- Ba2CuPoO6 (Fm-3m, cubic): DFT-r2SCAN site moments (Cu) 0.75 μB, site moments (O) 0.06 μB
- MgTiMoO6 (P42nm, tetragonal): DFT-r2SCAN nearest neighbours (Mo–O) 1.89 Å, nearest neighbours (Ti–O) 1.94 Å, nearest neighbours (Mg–O) 2.05 Å
- TaCo2B2 (Cmc21, orthorhombic): DFT-r2SCAN nearest neighbours (B–B) 1.84 Å, nearest neighbours (Co–B) 2.03 Å, nearest neighbours (Ta–B) 2.46 Å
- Mn2TiGa (P4/mmm, tetragonal): DFT-r2SCAN mean Bader basin volume (Mn) 14.1 Å³, mean Bader basin volume (Ti) 10.4 Å³, mean Bader basin volume (Ga) 15.8 Å³
- Ce2NCl3 (Ibam): r2SCAN+U shifted to the HSE06 gap refractive index at long wavelengths 1.95, electronic permittivity 3.82, refractive index at 589 nm 1.99, birefringence at long wavelengths 0.034, birefringence at 589 nm 0.038, Abbe number 34
- BaYSe2 (R-3m, rhombohedral): r2SCAN+rVV10 mean Bader charge (Ba) 1.24 e, mean Bader charge (Y) 1.82 e, mean Bader charge (Se) -1.53 e
- BaAu(SeO3)2 (C2/c): DFT-r2SCAN electrons per atom (filled shells, Ba 5p) 6.0, band centre from the valence band top (filled shells, Ba 5p) -11.74 eV, electrons per atom (filled shells, Au 5d) 9.2, band centre from the valence band top (filled shells, Au 5d) -3.58 eV, electrons per atom (filled shells, Se 4p) 2.1, band centre from the valence band top (filled shells, Se 4p) -5.99 eV
- BaAg2SnSe4 (Ama2): r2SCAN+rVV10 shifted to the HSE06 gap refractive index at long wavelengths 2.62, electronic permittivity 6.89, refractive index at 589 nm 3.09, birefringence at long wavelengths 0.224, birefringence at 589 nm 0.512, onset of direct absorption at 1 per μm 1.94 eV
- NbNiSb (Pnma, orthorhombic): DFT-r2SCAN volume 16.5 Å³ per atom
- Sr2NiF7 (P21/c, monoclinic): r2SCAN+U mean Bader charge (Sr) 1.74 e, mean Bader charge (Ni) 1.72 e, mean Bader charge (F) -0.74 e
- C9H8N3O5SV (P21/m, monoclinic): r2SCAN+rVV10 shifted to the HSE06 gap onset of direct absorption at 10 per μm 1.43 eV, efficiency of an ideal solar cell 0.5 μm thick by direct absorption 32.6 %
- LaAgTeSe (R-3m): r2SCAN+rVV10 gap slope with pressure -11.4 meV/GPa, theoretical gap slope with log volume 0.61 eV, theoretical least direct gap slope with log volume 0.13 eV, hydrostatic bulk modulus 53.4 GPa
- YRhTeO6 (P-31c, trigonal): DFT-r2SCAN mean electron effective mass 4.90 electron masses
- Na2CdRhF8 (Cmmm, orthorhombic): DFT-HSE06 sizes of the largest moments within atomic spheres (Rh) 0.62 μB
- Fe12Ge3As2 (R32, rhombohedral): DFT-r2SCAN site moments (Ge) -0.07 μB
- TaFe4Ni (F-43m, cubic): DFT-r2SCAN mean Bader charge (Ta) 1.15 e, mean Bader charge (Fe) -0.23 e, mean Bader charge (Ni) -0.25 e
- BaCu2V2O8 (I-42d, tetragonal): DFT-HSE06 theoretical least direct gap 3.62 eV
- Pm6IrO12 (R-3, rhombohedral): DFT-r2SCAN distance to the next valence band of its spin 0.01 eV
- Cu2GaSe3 (Cc): DFT-r2SCAN volume 21.3 Å³ per atom
- NaLi2RuF6 (R3, rhombohedral): DFT-r2SCAN volume 11.3 Å³ per atom
- LaAgSnTe3 (P21/m): r2SCAN+rVV10 mean electron effective mass 0.66 electron masses
- C10H13AgO2S2 (P-1, triclinic): r2SCAN+rVV10 distance to the next valence band 0.32 eV
- KAgTe (P63/mmc): r2SCAN+rVV10 shifted to the HSE06 gap theoretical onset above band gap 0.02 eV, onset of direct absorption at 10 per μm 2.13 eV, direct absorption at 589 nm 8.8 per μm, efficiency of an ideal solar cell 0.5 μm thick by direct absorption 31.9 %
- RhAu3Zn4 (P4/mmm): DFT-r2SCAN absorption of a small sphere in water (400 to 700 nm) 22 μm²/μm³, absorption of a small sphere in water (700 to 1350 nm) 2.5 μm²/μm³
- Y5Al2Bi (I4/mcm, tetragonal): DFT-r2SCAN unscreened plasma energy of free electrons 1.95 eV, lowest plasmon 13.21 eV, plasmonic quality −ε1/ε2 at 633 nm 0.14, sunlight absorbed by an opaque piece 48 %, daylight through a 10 nm film 37 %, width of hyperbolic range 0.00 eV
- RbCaPO4 (P21/m, monoclinic): r2SCAN shifted to the HSE06 gap onset of direct absorption at 1 per μm 7.56 eV, theoretical onset above band gap 0.80 eV, onset of direct absorption at 10 per μm 8.32 eV, direct absorption at 589 nm 0.00 per μm, efficiency of an ideal solar cell 0.5 μm thick by direct absorption 0.0 %
- Ag3NpF8 (I4/mmm, tetragonal): DFT-HSE06 theoretical least direct gap 0.94 eV
- Sr3Cu2Cd2P4 (P-3m1): DFT-r2SCAN electron density of states mass 1.3 m_e, effective density of conduction states at 300 K 3.5e+19 per cm³, distance to the next conduction band 0.20 eV, hole mass 0.32 m_e, hole density of states mass 0.78 m_e, effective density of valence states at 300 K 1.7e+19 per cm³
- CaPaWO6 (P-31c, trigonal): DFT-HSE06 theoretical least direct gap 1.24 eV
- SrCaGa2Al2 (P-3m1): DFT-r2SCAN net magnetic moment 0.02 μB per atom
- La7Ru2Ag2 (Imm2): DFT-r2SCAN formation energy -0.22 eV per atom
- La2Pd5Zn12 (R-3m, rhombohedral): DFT-r2SCAN resistivity times mean free path along worst axis 20.6 ×10⁻¹⁶ Ω m²